1. Q³ α-cristobalite SiO2(101) surface (4.9 SiOH nm⁻²), band of the Si-O stretch of O bonded to Hf and Si (mixed with the Hf-O stretch of O bonded to Hf and Si; motion of the slab's own bonds; one mode per cell) at the reacting site after the step O-H* + HfCp(NMe2)3 → O-Hf(C5H5)(NMe2)2* + HNMe2, computational cell 1.6 nm² in area: PBEsol (remark: not checked against measurements; the product may have lower forms) surface-normal component of the infrared intensity per cell 150 km/mol
2. Si(110) with each topmost Si atom capped by a single H, band of the Si-H stretch of SiH bonded to three Si (the higher in wavenumber of 2 such; one mode per cell) at the reacting site after the step Si-H* + SiMe3(NMe2) → Si-SiMe3* + HNMe2, computational cell 1.3 nm² in area: PBEsol (remark: not checked against measurements; the product may have lower forms) surface-normal component of the infrared intensity per cell 1.2 km/mol